Computed values

When alpha-Mg2V2O7 [P21/c, No. 14] is calculated with DFT (r2SCAN), the calculated energy gap is 3.56 eV.
When La6MnGe2S14 [P3, No. 143] is calculated with DFT (r2SCAN), the calculated energy gap is 1.79 eV.
When GaBr2 [Pnna, No. 52] is calculated with r²SCAN+rVV10, the calculated energy gap is 3.12 eV.
We ran DFT (r2SCAN) on Ag2SiS3 [Cmc21, No. 36] and found that its calculated energy gap is 1.70 eV.